Simulation summary

DFT-r2SCAN predicts that Y₃Fe₂Ge₇ [C2/m] has a mass density of 6.58 g/cm^3, a formation energy ΔEcp relative to the most competing phases of 57 meV per atom, a cohesive energy of 4.55 eV/atom and a DOS at the Fermi level of 0.44 per eV per atom.
DFT-r2SCAN gives CeRhGe₃ [I4mm] a mass density of 7.85 g/cm^3, a formation energy ΔEcp relative to the most competing phases of -40 meV per atom, a cohesive energy of 4.97 eV/atom and a DOS at the Fermi level of 0.33 per eV per atom.
DFT-r2SCAN gives BaSr11Lu24O48 [Imm2] a mass density of 8.47 g/cm^3, a formation energy ΔEcp relative to the most competing phases of 36 meV per atom and a cohesive energy of 6.71 eV/atom.
DFT-r2SCAN predicts that RbVN₂ [I4̄2d] has a mass density of 4.00 g/cm^3, a formation energy ΔEcp relative to the most competing phases of -195 meV per atom and a cohesive energy of 4.69 eV/atom.
r2SCAN+rVV10 gives NiZr₂Te₄ [Cm] a mass density of 6.83 g/cm^3, a formation energy ΔEcp relative to the most competing phases of 27 meV per atom, a cohesive energy of 4.70 eV/atom and a DOS at the Fermi level of 0.14 per eV per atom.
DFT-r2SCAN gives NaBi₃O₄Br₂ [Amm2] a mass density of 7.38 g/cm^3, a formation energy ΔEcp relative to the most competing phases of -28 meV per atom and a cohesive energy of 3.60 eV/atom.
DFT-HSE06 predicts that Tm₂(SO₄)₃ [Pbcn] has a mass density of 3.87 g/cm^3 and a formation energy ΔEcp relative to the most competing phases of -285 meV per atom. In the lab, Tm2(SO4)3 (phase not stated) shows a density of 3.906 g/cm³ (296 K, sample not very pure, pycnometry).
DFT-r2SCAN gives HfCoSi [Pnma] a mass density of 10.28 g/cm^3, a formation energy ΔEcp relative to the most competing phases of -51 meV per atom, a cohesive energy of 6.08 eV/atom and a DOS at the Fermi level of 0.40 per eV per atom.
DFT-r2SCAN predicts that Ba₁₆CuGe₁₅Si₁₆ [R3] has a mass density of 4.96 g/cm^3, a formation energy ΔEcp relative to the most competing phases of 54 meV per atom, a cohesive energy of 4.02 eV/atom and a DOS at the Fermi level of 0.16 per eV per atom.
DFT-r2SCAN gives SrBiFeTiO₆ [R3] a mass density of 6.66 g/cm^3, a formation energy ΔEcp relative to the most competing phases of 28 meV per atom and a cohesive energy of 5.49 eV/atom.
r2SCAN+rVV10 predicts that Dy5Se7 [C2/m] has a mass density of 7.44 g/cm^3, a formation energy ΔEcp relative to the most competing phases of 6 meV per atom and a DOS at the Fermi level of 0.13 per eV per atom.
DFT-r2SCAN predicts that Hf₂GeSb₃ [P4̄m2] has a mass density of 9.87 g/cm^3, a formation energy ΔEcp relative to the most competing phases of 4 meV per atom, a cohesive energy of 4.53 eV/atom and a DOS at the Fermi level of 0.32 per eV per atom.
r2SCAN+rVV10 predicts that PtAu₂Sn₄ [C2/m] has a mass density of 11.10 g/cm^3, a formation energy ΔEcp relative to the most competing phases of 6 meV per atom, a cohesive energy of 4.21 eV/atom and a DOS at the Fermi level of 0.33 per eV per atom.
r2SCAN+rVV10 predicts that Sm₂Au₂Cd [P4/mbm] has a mass density of 11.19 g/cm^3, a formation energy ΔEcp relative to the most competing phases of 6 meV per atom and a DOS at the Fermi level of 0.76 per eV per atom.
DFT-r2SCAN predicts that magnesium orthogermanate [P4₁22] has a mass density of 4.27 g/cm^3 and a cohesive energy of 5.21 eV/atom. Measurements on Mg2GeO4 (olivine, Pnma) find a density of 4.04 g/cm³.
HSEsol predicts that CuSc16Ge7Se32 [P-43m] has a mass density of 4.61 g/cm^3 and a formation energy ΔEcp relative to the most competing phases of 86 meV per atom.
r2SCAN+rVV10 gives ZnInAsTe [Pmn2₁] a mass density of 5.64 g/cm^3, a formation energy ΔEcp relative to the most competing phases of 7 meV per atom and a cohesive energy of 2.90 eV/atom.
DFT-r2SCAN gives ThFe₂Co₃ [Cmmm] a mass density of 9.76 g/cm^3, a formation energy ΔEcp relative to the most competing phases of 150 meV per atom, a cohesive energy of 4.96 eV/atom and a DOS at the Fermi level of 0.71 per eV per atom.
DFT-r2SCAN gives Ga₂Al₂TiO₈ [C2/m] a mass density of 4.47 g/cm^3, a formation energy ΔEcp relative to the most competing phases of 10 meV per atom and a cohesive energy of 5.93 eV/atom.
DFT-r2SCAN gives bct tin [I4/mmm] a mass density of 7.22 g/cm^3, a formation energy ΔEcp relative to the most competing phases of 234 meV per atom, a cohesive energy of 2.99 eV/atom and a DOS at the Fermi level of 0.50 per eV per atom. When Sn (A5, I41/amd) is measured, the density is 7.3 g/cm³ (298 K). When Sn (I41/amd) is measured, the cohesive energy is 3.13 eV per atom.
r2SCAN+rVV10 gives Ba₆Hf₅S₁₆ [I4/mmm] a mass density of 5.42 g/cm^3, a formation energy ΔEcp relative to the most competing phases of 17 meV per atom and a cohesive energy of 5.73 eV/atom.
DFT-r2SCAN predicts that Al₄₈Ge₁₁O₉₄(CO₂) [C2/m] has a mass density of 3.92 g/cm^3, a formation energy ΔEcp relative to the most competing phases of 55 meV per atom and a cohesive energy of 6.08 eV/atom.
DFT-r2SCAN gives Nb4Ru [C2/m] a mass density of 9.23 g/cm^3, a formation energy ΔEcp relative to the most competing phases of 59 meV per atom, a cohesive energy of 6.55 eV/atom and a DOS at the Fermi level of 0.71 per eV per atom.
DFT-r2SCAN predicts that ScCu4Ag [F-43m] has a mass density of 8.13 g/cm^3, a formation energy ΔEcp relative to the most competing phases of -44 meV per atom, a cohesive energy of 3.95 eV/atom and a DOS at the Fermi level of 0.59 per eV per atom.